Q: What does SCAN+rVV10 give for InPt2 (space group Fm-3m, no. 225) (at a pressure of 15 GPa)?
A: The calculated bandgap energy is 0.00 eV.

Task: estimate the HSE06 result for TiK2Br4I2 (space group C2/m, no. 12) (at a pressure of 6 GPa).
Answer: calculated bandgap energy 2.00 eV

Task: estimate the r²SCAN result for TiSnSe4 (space group P-42c, no. 112) (at a pressure of 4.5 GPa).
Answer: calculated bandgap energy 0.00 eV

Task: estimate the HSE06@PBE result for Cd2Zn2SSeTe2 (space group Amm2, no. 38) (-2.4% equibiaxial strain in (001), other strain components zero).
Answer: calculated bandgap energy 1.40 eV

Q: What does HSE06+D3 give for AgCN (silver cyanide) (space group R3m, no. 160) (-0.5% equibiaxial strain in (11-20))?
A: The calculated bandgap energy is 4.64 eV.

Task: estimate the HISS result for Ga5AlCu2La2 (space group Amm2, no. 38).
Answer: calculated bandgap energy 0.00 eV

Task: estimate the HSE12s result for NiPt2Fe3 (space group C2/m, no. 12) (at a pressure of 6 GPa).
Answer: calculated bandgap energy 0.00 eV

Q: What does GW (G₀W₀@r²SCAN) give for MnNb2O6 (manganese niobate) (space group P42/mnm, no. 136)?
A: The calculated bandgap energy is 1.87 eV.